| compound | case | functional | remark | 0 K thermochemical limit for the reaction [eV] |
|---|---|---|---|---|
| gas-phase ion-pair formation e⁻ + CH2tBu → tBu⁺ + CH2⁻ + e⁻ | parent molecule: neopentyl radical | ωB97M-V//ωB97X-D3(BJ) | not checked against measurements | 9.99 |
| dissociative electron attachment to gas-phase Ti(SiH3)4 producing Ti(SiH3)3⁻ and SiH3 | - | B2GP-PLYP-D3(BJ)//ωB97X-D3(BJ) | not checked against measurements | -0.58 |
| dissociative electron attachment to gas-phase AlH3(THF) yielding H⁻ and AlH2(THF) | thf: tetrahydrofuran | B2GP-PLYP-D3(BJ)//ωB97X-D3(BJ) | not checked against measurements | 3.13 |
| the gas-phase dissociative ionization e⁻ + BF2Br → BFBr⁺ + F + 2 e⁻ | - | r2SCAN-D4//ωB97X-D3(BJ) | not checked against measurements | 14.85 |
| appearance of Cl⁺ from gaseous MoO2Cl2 under electron impact (co-products: MoO2Cl + 2 e⁻) | - | ωB97M-V//ωB97X-D3(BJ) | not checked against measurements | 17.09 |
| MoF4 + Cl⁻ channel of DEA to gaseous MoF4Cl | - | r2SCAN-D4//ωB97X-D3(BJ) | not checked against measurements | -0.56 |
| the gas-phase dissociative ionization e⁻ + Pt(C2H4)(CO)2 → Pt(C2H4)(CO)⁺ + CO + 2 e⁻ | - | ωB97M-V//ωB97X-D3(BJ) | not checked against measurements; far from the other functionals | 9.33 |
| the gas-phase dissociative electron attachment e⁻ + CoHF → CoH + F⁻ | - | ωB97M-V//ωB97X-D3(BJ) | not checked against measurements | 1.58 |
| gas-phase dissociative ionization e⁻ + SeEtF → SeEt + F⁺ + 2 e⁻ | - | ωB97M-V//ωB97X-D3(BJ) | not checked against measurements | 20.91 |
| I⁻ formation from gas-phase CrI by electron attachment with loss of atomic Cr | - | r2SCAN-D4//ωB97X-D3(BJ) | not checked against measurements | -0.41 |
| the gas-phase dissociative electron attachment e⁻ + OiPr → iPr + O⁻ | parent molecule: isopropoxyl radical | CCSD(T)//ωB97X-D3(BJ) | not checked against measurements | 2.47 |
| gas-phase dissociative electron attachment e⁻ + CH2NHMe → CH3NHCH + H⁻ | parent molecule: methylaminomethyl radical | r2SCAN-D4//ωB97X-D3(BJ) | not checked against measurements | 2.52 |
| gas-phase dissociative electron attachment e⁻ + nPrCHO → nPr + HCO⁻ | parent molecule: butanal | B2GP-PLYP-D3(BJ)//ωB97X-D3(BJ) | not checked against measurements | 3.23 |
| gas-phase DEA pathway from InH(NH2) to the fragment anion NH2⁻ and its neutral counterpart InH | - | ωB97M-V//ωB97X-D3(BJ) | not checked against measurements | 0.98 |
| gas-phase dissociative ionization e⁻ + W(NtBu)(NMe2)2 → W(NtBu)(NMe2)⁺ + NMe2 + 2 e⁻ | - | B2GP-PLYP-D3(BJ)//ωB97X-D3(BJ) | not checked against measurements; a ground state's spin is unsure | 10.23 |
| gas-phase dissociative ionization e⁻ + PtCp(OH) → Pt(OH) + Cp⁺ + 2 e⁻ | - | r2SCAN-D4//ωB97X-D3(BJ) | not checked against measurements | 11.61 |
| gas-phase dissociative ionization e⁻ + AlMe2Et → AlMe2 + C2H5⁺ + 2 e⁻ | - | B2GP-PLYP-D3(BJ)//ωB97X-D3(BJ) | not checked against measurements | 11.29 |
| the gas-phase ion-pair formation e⁻ + [AlH3]2 → AlH3⁺ + AlH3⁻ + e⁻ | - | PBE0-D3(BJ)//ωB97X-D3(BJ) | not checked against measurements | 11.27 |
| CH2FCF2 + F⁻ channel of DEA to gaseous CH2FCF3 | parent molecule: 1,1,1,2-tetrafluoroethane | ωB97M-V//ωB97X-D3(BJ) | not checked against measurements | 2.06 |
| gas-phase ion-pair dissociation e⁻ + CrO2Br2 → CrOBr2⁺ + O⁻ + e⁻ | - | CCSD(T)//ωB97X-D3(BJ) | not checked against measurements; some of this molecule's thresholds have a large triples correction | 13.26 |
| gas-phase dissociative ionization e⁻ + ZnMe(GeH3) → Zn(GeH3) + CH3⁺ + 2 e⁻ | - | ωB97M-V//ωB97X-D3(BJ) | not checked against measurements | 12.74 |
| the gas-phase dissociative ionization e⁻ + GeCl2(OH) → GeCl(OH) + Cl⁺ + 2 e⁻ | - | ωB97M-V//ωB97X-D3(BJ) | not checked against measurements | 14.75 |
| gas-phase dissociative ionization e⁻ + W(tBu)Cl5 → W(tBu)Cl4 + Cl⁺ + 2 e⁻ | - | r2SCAN-D4//ωB97X-D3(BJ) | not checked against measurements | 15.15 |
| electron-induced ion-pair dissociation of gaseous Ni(CO)3(PF3) into CO⁺ and Ni(CO)2(PF3)⁻ | - | PBE0-D3(BJ)//ωB97X-D3(BJ) | not checked against measurements | 13.84 |
| dissociative electron attachment to gas-phase BH(NH2) producing BH⁻ and NH2 | - | CCSD(T)//ωB97X-D3(BJ) | not checked against measurements | 4.79 |
| appearance of Cl⁺ from gaseous GeF3Cl under electron impact (co-products: GeF3 + 2 e⁻) | - | ωB97M-V//ωB97X-D3(BJ) | not checked against measurements | 16.94 |
| gas-phase dissociative electron attachment e⁻ + Ti(NHMe)(OMe)3 → Ti(OMe)3 + NHMe⁻ | - | r2SCAN-D4//ωB97X-D3(BJ) | not checked against measurements | 2.96 |
| EI fragmentation of gaseous In(OSiH3) to In⁺ (In(OSiH3) + e⁻ → In⁺ + SiH3O + 2e⁻) | - | r2SCAN-D4//ωB97X-D3(BJ) | not checked against measurements | 10.21 |
| TiI2⁺ + O + 2e⁻ channel in electron ionization of gaseous TiOI2 | - | CCSD(T)//ωB97X-D3(BJ) | not checked against measurements; some of this molecule's thresholds have a large triples correction | 14.58 |
| RuOF2⁻ + O dissociation channel of electron attachment to an isolated RuO2F2 molecule | - | B2GP-PLYP-D3(BJ)//ωB97X-D3(BJ) | not checked against measurements; spin-contaminated | 1.60 |
| the gas-phase dissociative ionization e⁻ + TaCl4(NHtBu) → TaCl4 + NHtBu⁺ (rearranged) + 2 e⁻ | - | B2GP-PLYP-D3(BJ)//ωB97X-D3(BJ) | not checked against measurements | 8.58 |
| the gas-phase dissociative ionization e⁻ + Ga(allyl) → Ga + allyl⁺ + 2 e⁻ | - | CCSD(T)//ωB97X-D3(BJ) | not checked against measurements | 10.36 |